Simulation summary

| crystal | space group | method | remark | energy separation to the next conduction band at the CBM [eV] | min[E_CB2(k) − E_CB1(k)] for k near the CBM (r2SCAN) [eV] |
|---|---|---|---|---|---|
| AlGeSbO6 | P312 | a calculation of effective masses (r2SCAN on HSE06's structure, without spin-orbit coupling) | or more | 5.00 | 5.00 |